compound & symmetry & case & theory & E$_{surf}$ [J m-2] \\
\hline
FeWO$_{4}$ (iron(II) tungstate) & P2/c & (22-1) slab & r2SCAN & 0.6 \\